crystal & system & theory & Si–C bond length at the defect (64-site supercell, single k-point) [Å] \\
\hline
Ge-I & carbon at a substitutional site complexed with silicon at a substitutional site, experimental lattice constants, q = 0, C_3v point group & GGA-PBEsol & 1.983 \\